Computed values

Q: What does r2SCAN molecular dynamics give for one impact of a neutral 25 eV Ar atom on α-cristobalite SiO2(101) with 2.4 OSiMe3 and 2.4 OH per nm² (normal impact, aimed 0.1 Å from the top Si atom, perpendicular distances of the path 0.87 Å to H 2.2 Å above the top and 1.28 Å to C 1.2 Å above the top, slab temperature 0 K, depth zero at the host's highest atom, positive into the slab, negative above) (remark: the total energy wasn't well conserved; one trajectory, not a mean)?
A: The projectile KE after 40.6 fs is 3.82 eV, the projectile KE after 46.2 fs is 0.88 eV, the projectile KE after 96.6 fs is 1.50 eV, the projectile KE after 142.1 fs is 1.50 eV, the projectile KE after 164.7 fs is 1.50 eV and the projectile KE after 210.4 fs is 1.53 eV.